Within r²SCAN+rVV10, SnWO₄ (tin tungstate) (space group P1̄, #2) is found to have a heat of formation of -2.00 eV atom⁻¹. In experiments on SnWO4 (phase not stated), the formation enthalpy is -1163 kJ/mol (298 K).
Ta₁₀Ga₅GeC₂ (space group P1, #1) was studied in r2SCAN meta-GGA, where its heat of formation equals -0.26 eV atom⁻¹.
chalcopyrite lithium indium telluride was studied in r²SCAN+rVV10, where its heat of formation equals -0.75 eV atom⁻¹.
Within r2SCAN meta-GGA, Ba₆SrCa₂Al₆O₁₈ (space group R3̄m, #166) is found to have a heat of formation of -3.19 eV atom⁻¹.
Within r2SCAN meta-GGA, Rh3ZnGa2 (space group P4/mmm) is found to have a heat of formation of -0.70 eV atom⁻¹.
Te₅Se (space group C2/c, #15) was studied in r2SCAN meta-GGA, where its heat of formation equals 0.03 eV atom⁻¹.
Ba₆V₄SeS₁₅ (space group R3c, #161) was studied in r2SCAN meta-GGA, where its heat of formation equals -1.68 eV atom⁻¹.
BeSiO₃ (space group Cc, #9) was studied in r2SCAN meta-GGA, where its heat of formation equals -2.92 eV atom⁻¹.